DFT results

Within r2SCAN-D4//ωB97X-D3(BJ), the protonolysis reaction Al(CH<sub>3</sub>)<sub>2</sub>Cl(g) + CH<sub>3</sub>OH(g) → Al(CH<sub>3</sub>O)(CH<sub>3</sub>)<sub>2</sub>(g) + HCl(g) is found to have an enthalpy of reaction at 298 K of 28.7 kJ mol⁻¹.

Within r2SCAN+rVV10, the reaction O(surface) + Cl2(g) → 2 Cl(surface) + 1/2 O2(g) on initially bare α-Al2O3(0001), after replacing 5.1 O per nm² by 2 Cl each (1.37 nm² cell) (remark: not checked against measurements; a rebuilt layer, which a real surface needn't reach) is found to have a coverage-averaged reaction energy, 0 → this coverage of -0.33 eV.

Within harmonic transition-state theory on rev-vdW-DF2, the reaction CH2NH2* → CH2NH* + H* on Si-terminated tetragonal WSi2(112) (remark: this method missed its lab check on barriers) is found to have a decadic logarithm of the forward rate coefficient in s⁻¹ at 200 °C of 3.8, a decadic logarithm of the forward rate coefficient in s⁻¹ at 300 °C of 5.4, a decadic logarithm of the forward rate coefficient in s⁻¹ at 400 °C of 6.5 and a log10 of the reverse reaction rate per site in s⁻¹ at unit coverages and 300 °C of 1.6.

C on O's site next to interstitial Cu in α-quartz SiO2 (P3221) (charge +1, spin 1, about C1 symmetry, nucleus: O with 2 Si at 1.65 to 1.66 Å and 1 Cu at 2.11 Å, 3.56 Å from the atom with the most spin) was studied in DD-PBE0 on HSE06 geometries (remark: the ground state is unsure), where its ¹⁷O isotropic hyperfine coupling constant equals -3.54 MHz, its ¹⁷O dipolar hyperfine coupling T (A∥ = a<sub>iso</sub> + 2T) equals -1.26 MHz and its net spin within the atom's Voronoi cell equals 0.013 electrons.

Within HSE06, an O atom (bonded to 2 Si at 1.60 to 1.67 Å with an angle of 139°; 3.3 Å from the defect's centre; 0.8 Å into the amorphous SiO2 from the Si/SiO2 interface at the channel's lower face) at a Si dangling bond (backed by three Si) (charge -1; 0.3 Å into the Si from the Si/SiO2 interface at the channel's lower face) in a stack of Si(001)/SiO<sub>2</sub>/Al<sub>2</sub>O<sub>3</sub> stack (remark: one small model of the interface) is found to have an O IAO charge (ground state) of -0.89 e.

titanium adsorption system on bcc molybdenum (100) with one adsorbed atom per cell (surface unit cell of area 159 Å²) was studied in LAK + Boltzmann transport (remark: the same calculation in r2SCAN missed its lab check; the bare face reconstructs in this cell), where its 1 - p (0 for a specular surface) equals 0.716, its Δρ·d per surface, thick-film limit equals 9.63 μΩ cm nm, its diffuse-scattering cross-section of a single defect equals 13.2 Å² and its surface-defect resistivity increase times thickness, referred to the clean surface, per 1 nm⁻² of defects equals 1.77 μΩ cm nm.

A Zn atom (bonded to 4 O; 3.45 Å from the defect) at interstitial H (charge -1; as H on metal; nearest metals Zn at 1.7 Å, In at 1.7 Å, Zn at 2.5 Å, In at 3.1 Å and In at 3.3 Å) in amorphous InGaZnO_x (In/Ga/Zn molar ratio 5/1/3) was studied in HSE06 on r2SCAN geometries (remark: such values missed their lab check; a learned potential made the glass; usually not the lowest form at this charge; the sign means little, as η is near 1), where its QCC C_Q for Zn-67 equals -10.7 MHz.

the gas-phase dissociative ionization e⁻ + FeCpCl(CO)2 → FeCl(CO)2⁺ + Cp + 2 e⁻ was studied in r2SCAN-D4//ωB97X-D3(BJ) (remark: not checked against measurements), where its thermochemical threshold E<sub>th</sub>(0 K) equals 11.33 eV.

A potassium interstitial (K<sub>i</sub>) in elemental silicon (Si) (at the lowest point of the migration energy curve) was studied in r2SCAN (remark: this method missed its lab check), where its elastic dipole P at charge +1, Fermi level at the valence band maximum, with P<sub>ij</sub> = P δ<sub>ij</sub> (positive for expansion of the host) equals 16.6 eV.

Within RPBE//rev-vdW-DF2, the IrI(a) → Ir(a) + I(a) dissociation step on the Ir(111) facet (remark: this method puts whole depositions too far uphill) is found to have a ΔE<sub>r</sub> (each adsorbed species calculated separately) of 0.58 eV.

Within r2SCAN, an O atom (bonded to 2 In and 2 Ga; 3.67 Å from the defect) at an O vacancy holding one H (charge +1; as H on metal; the missing O was bonded to 3 In and 1 Zn; nearest metals In at 2.0 Å, In at 2.2 Å, Zn at 2.3 Å, In at 2.4 Å and Zn at 3.2 Å) in amorphous InGaZnO_x (In/Ga/Zn molar ratio 4/1/1) (remark: such values missed their lab check; a learned potential made the glass) is found to have a ¹⁷O quadrupole coupling constant (C_Q) of 3.54 MHz and a η<sub>Q</sub> of 0.23.

Within HSE06 on r2SCAN+rVV10 geometries, polar orthorhombic (Pca21) HfO2 ((001) film at -2% biaxial strain) (remark: not checked against measurements) is found to have a calculated E<sub>gap</sub> of 6.13 eV.

the reaction Ni(acac)2(g) + 5 AlH(CH3)2(g) → NiAl3(s) + 2 AlH2(acac)(g) + 2/7 CH2CCHCCH(g) + 29/14 H2(g) + 60/7 CH3(g) (acac: acetylacetonate) was studied in r2SCAN+rVV10//rev-vdW-DF2 (remark: this method missed its lab check, putting depositions too far uphill), where its electronic energy change of the reaction, ΔE equals 9.08 eV, its Δ<sub>r</sub>G at 200 °C, p<sub>i</sub> = 1 bar for every gas equals 4.30 eV, its Δ<sub>r</sub>G at 300 °C, p<sub>i</sub> = 1 bar for every gas equals 3.49 eV and its Δ<sub>r</sub>G at 400 °C, p<sub>i</sub> = 1 bar for every gas equals 2.69 eV.

H at the Σ5 (001) twist grain boundary in fcc Rh (one solute atom per 0.72 nm²) was studied in r2SCAN (remark: this method missed its lab check), where its E<sub>seg</sub> at the most stable segregation site, relative to an interstitial site in bulk Rh (negative if bound) equals -0.28 eV.

An N atom (in C6H18HfN3; bonded to 2 C and Hf; one of 2 alike) of the adsorbed product of the step O-H* + Hf(NMe2)4 → O-Hf(NMe2)3* + HNMe2 on amorphous InGaZnO4 with 6.9 OH per nm² (coverage 0.86 per nm²) was studied in r2SCAN on r2SCAN+rVV10 geometries (remark: one small patch, and a learned potential made the glass; the surface is metastable, as it has a lower form; the product may have lower forms), where its Bader charge on N in the ground state equals -1.30 e, its Bader charge of N with the core hole (hole charge included) equals -1.21 e, its number of electrons gained by the adsorbate on core-hole formation from Bader analysis, which overestimates the charge transfer equals 0.18 and its initial-state N 1s CLS range over like atoms (max − min) equals 0.11 eV.

Within r2SCAN+rVV10, atomic Cl adsorbed on Ru(0001), with a quarter layer of O in hcp hollows (2×2) (surface coverage 0.99 /nm²) (remark: not checked against measurements) is found to have an adsorbate binding energy E<sub>b</sub> (more negative = stronger binding) of -3.59 eV and an adsorption energy referenced to half a gas-phase Cl<sub>2</sub> molecule of -2.28 eV.

Within HSE06 on r2SCAN+rVV10 geometries, polar orthorhombic (Pca21) Hf0.5Zr0.5O2 ((001) film at +1% biaxial strain, one quasi-random Hf16Zr16O64 cell) (remark: not checked against measurements) is found to have a calculated E<sub>gap</sub> of 5.71 eV.

An O atom (bonded to 4 In at 2.10 to 2.31 Å) (the lower in coupling of 2 such) in amorphous In-Ga oxide (In:Ga = 3:1) (defect-free, quenched sample 4) was studied in HSE06 on r2SCAN geometries (remark: such values missed their lab check; a learned potential made the glass), where its ¹⁷O quadrupole coupling constant (C_Q) equals -2.28 MHz.

Within ωB97M-V//ωB97X-D3(BJ), the gas-phase dissociation Ni(CO)2(NCMe)⁺ → Ni(CO)(NCMe)⁺ + CO (NCMe: acetonitrile) (remark: not checked against measurements; far from the other functionals; the double hybrid and the other functionals disagree) is found to have a fragmentation energy at 0 K of 0.83 eV.

Within r2SCAN+rVV10//rev-vdW-DF2, the reaction Sc(CH3CH(CH2)CH3)Cp2* + H* → ScCp2* + CH3CH(CH3)CH3* on Al/Sc-terminated Al3Sc(111) (remark: the same calculation in rev-vdW-DF2 missed its lab check; a pose with a barely broken bond is lower) is found to have an E<sub>a</sub> relative to separately adsorbed reactants of 1.11 eV.

gaseous PtCl3⁺ (cation of: platinum trichloride) was studied in ωB97M-V//ωB97X-D3(BJ), where its spin degeneracy of the electronic ground state equals 1.

Within r2SCAN+rVV10, a C atom (bonded to 3 H and C) of intact adsorbed acetic acid on bare (0001) face of beta-Si<sub>3</sub>N<sub>4</sub> (at a coverage of 0.67/nm²) (remark: the surface is metastable, as it has a lower form; at best metastable, as a reacted form is lower) is found to have a d<sub>min</sub>(C–H) of 1.09 Å, a distance from C to its farthest bonded H neighbor of 1.10 Å, a C–C bond length of 1.52 Å and a height above the topmost non-hydrogen atom of the adsorbate-free surface of 2.1 Å.

the splitting of a free Rh(O)H<sub>2</sub> molecule into neutral Rh(O)H and H fragments was studied in r2SCAN-D4//ωB97X-D3(BJ) (remark: not checked against measurements), where its bond strength (BDE, 0 K) equals 2.58 eV.

The initial uptake of tricarbonyl(trimethylenemethane)ruthenium after the inhibitor 3-hexyne (100 Pa; a layer with a one-molecule gap in each cell wherever it stays) on clean Ru(0001) compared with amorphous SiO<sub>2</sub> with an OH density of 4.1 nm⁻² (P<sub>prec</sub> = 10 Pa) was studied in transition-state theory on optB88-vdW//r2SCAN+rVV10 (no better than guessing on published processes) (remark: r2SCAN+rVV10 missed its lab check on sticking probabilities; first steps on ideal surfaces, not a film's selectivity; one patch of a glass that a learned potential made; the reference surface relaxed to a lower form; the slab has a lower form; this approach missed its lab check on selectivity; uptake on Ru(0001) is rough), where its log10 of the relative uptake rate on Ru(0001) versus SiO<sub>2</sub> at 150 °C equals -10.5.